crystal & symmetry & system & method & remark & result \\
\hline
ordered W0.25Mo0.75S0.75Se1.25 & P3m1 & +2.4% biaxial strain in (0001), no Poisson relaxation & PET-OMAD-S+D3(BJ) (machine-learned potential) & - & energy relative to the unstrained cell 16.95 meV/atom; mean in-plane stress, positive in tension 6.045 GPa \\
SiO2 & Cmce & uniaxial [010] strain of +1.5% & PBEsol & - & energy relative to the unstrained cell 0.501 meV/atom; uniaxial stress, positive in tension 0.339 GPa \\
hexagonal CsMgCl3 & P63/mmc & -3.6% biaxial strain in the (0001) plane & PBE & - & energy relative to the unstrained cell 9.398 meV/atom; mean in-plane stress, positive in tension -1.409 GPa \\
ordered Sn0.8Ge0.2Se0.2Te0.8 & R3m & (0001) plane strained biaxially by +2.4% & PBEsol & - & energy relative to the unstrained cell 7.252 meV/atom; mean in-plane stress, positive in tension 1.662 GPa \\
Na3Ba3BiP2 & P-6 & under +5.4% shear between [0001] and [11-20] & PET-MAD-S 1.6+D3(BJ) (machine-learned potential) & - & energy relative to the unstrained cell 7.429 meV/atom; shear stress 1.424 GPa \\
ordered Zr0.5Ti0.5Se2 & - & sheet, biaxial in-plane strain ε = -1% & PET-MAD-S 1.6 (machine-learned potential) & - & energy relative to the unstrained cell 2.153 meV/atom; mean in-plane stress, positive in tension -0.888 N/m \\
AgTe3 & Im-3m & +1.5% uniaxial strain along [111] & MACE-MPA-0 (machine-learned potential) & - & energy relative to the unstrained cell 0.641 meV/atom; uniaxial stress, positive in tension 0.480 GPa \\
YSc2InN4 & I4/mmm & ε = -2.4% along [110], all other strain components zero & PBE & - & energy relative to the unstrained cell 8.334 meV/atom; uniaxial stress, positive in tension -8.647 GPa \\
Pb2HfSnO6 & Pmm2 & (001) plane strained biaxially by +2.4% & CHGNet 0.3.0 (machine-learned potential) & - & energy relative to the unstrained cell 9.185 meV/atom; mean in-plane stress, positive in tension 4.174 GPa \\
AsCl3 & P212121 & uniaxial [001] strain of -1% & rev-vdW-DF2 & - & energy relative to the unstrained cell 0.161 meV/atom; uniaxial stress, positive in tension -0.164 GPa \\
ZrMoN2 & P3m1 & under +1.12% shear between [0001] and [1-100] & PET-OMAD-S (machine-learned potential) & - & energy relative to the unstrained cell 0.746 meV/atom; shear stress 1.936 GPa \\
BaTiTe2H2 & Pmm2 & (100) plane strained biaxially by +1.5% & SevenNet-0 (machine-learned potential) & - & energy relative to the unstrained cell 2.793 meV/atom; mean in-plane stress, positive in tension 1.420 GPa \\
MgCdZnO3 & Cm & uniaxial [001] strain of +1% & MACE-MPA-0+D3(BJ) (machine-learned potential) & - & energy relative to the unstrained cell 0.179 meV/atom; uniaxial stress, positive in tension 0.437 GPa \\
BaTiO3 & C2221 & (001) plane strained biaxially by +0.8% & rigid-ion Morse (force field) & doubtful & energy relative to the unstrained cell 1.650 meV/atom; mean in-plane stress, positive in tension 2.448 GPa \\
As2O5 & Fdd2 & (100) plane strained biaxially by +1.2% & LDA & - & energy relative to the unstrained cell 0.754 meV/atom; mean in-plane stress, positive in tension 0.705 GPa \\
WC-type WN & - & (0001) plane strained biaxially by +2% & PET-MAD-S 1.6 (machine-learned potential) & - & energy relative to the unstrained cell 12.48 meV/atom; mean in-plane stress, positive in tension 9.481 GPa \\
TiWO5 & Amm2 & (001) plane strained biaxially by +2.4% & PBEsol & - & energy relative to the unstrained cell 22.93 meV/atom; mean in-plane stress, positive in tension 11.65 GPa \\
Pb2HfNbO6 & P4/mmm & (110) plane strained biaxially by +2.4% & MACE-MPA-0 (machine-learned potential) & - & energy relative to the unstrained cell 11.41 meV/atom; mean in-plane stress, positive in tension 5.325 GPa \\
WMoIrCoCu4 & Amm2 & +1% biaxial strain in the (001) plane & PET-OMat-S (machine-learned potential) & - & energy relative to the unstrained cell 2.237 meV/atom; mean in-plane stress, positive in tension 2.579 GPa \\
AgCu3In2 & Amm2 & -1.2% biaxial strain in the (001) plane & PBEsol & doubtful & energy relative to the unstrained cell 1.693 meV/atom \\
LaRu4P12 & Im-3 & +1% uniaxial strain along [001] & PET-MAD-S 1.6 (machine-learned potential) & - & energy relative to the unstrained cell 1.248 meV/atom; uniaxial stress, positive in tension 2.529 GPa \\
PbGe2Se3 & P-3m1 & (0001) plane strained biaxially by -0.8% & PBEsol & - & energy relative to the unstrained cell 0.983 meV/atom; mean in-plane stress, positive in tension -0.786 GPa \\
InGaAlSb3 & Imm2 & under +4.5% shear between [010] and [100] & PBEsol & - & energy relative to the unstrained cell 3.580 meV/atom; shear stress 0.828 GPa \\
GeSi2 & P-3m1 & (0001) plane strained biaxially by -3.6% & PET-MAD-S 1.6 (machine-learned potential) & - & energy relative to the unstrained cell 34.29 meV/atom; mean in-plane stress, positive in tension -7.714 GPa \\
NiCu4 & C2/m & (001) plane strained biaxially by +1.5% & PET-OMAD-S (machine-learned potential) & - & energy relative to the unstrained cell 2.617 meV/atom; mean in-plane stress, positive in tension 2.424 GPa \\
Ti2Ru3RhAl2 & P4/mmm & (001) plane strained biaxially by +2% & r²SCAN & doubtful & energy relative to the unstrained cell 14.24 meV/atom \\
K2NiF4-type Ca2SiO4 & I4/mmm & (110) plane strained biaxially by +2% & rigid-ion Morse (force field) & - & energy relative to the unstrained cell 10.48 meV/atom; mean in-plane stress, positive in tension 7.327 GPa \\
LaScS3 & Pnma & (010) plane strained biaxially by -2.25% & PET-MAD-S 1.6 (machine-learned potential) & - & energy relative to the unstrained cell 10.30 meV/atom; mean in-plane stress, positive in tension -3.258 GPa \\
ordered GaAs0.875P0.125 & P3m1 & (0001) plane strained biaxially by -1.6% & PET-MAD-S 1.6+D3(BJ) (machine-learned potential) & - & energy relative to the unstrained cell 5.871 meV/atom; mean in-plane stress, positive in tension -2.774 GPa \\
Sc2ZnPb & P4/mmm & +4.5% uniaxial strain along [100] & PET-OMat-S (machine-learned potential) & - & energy relative to the unstrained cell 1.246 meV/atom; uniaxial stress, positive in tension 0.066 GPa \\
SnGeSi2O8 & C2 & +1.2% biaxial strain in the (100) plane & MACE-MPA-0 (machine-learned potential) & - & energy relative to the unstrained cell 0.633 meV/atom; mean in-plane stress, positive in tension 0.515 GPa \\
Sb2SSeTe & R3m & (0001) plane strained biaxially by +1.5% & PET-MAD-S 1.6+D3(BJ) (machine-learned potential) & - & energy relative to the unstrained cell 2.814 meV/atom; mean in-plane stress, positive in tension 1.093 GPa \\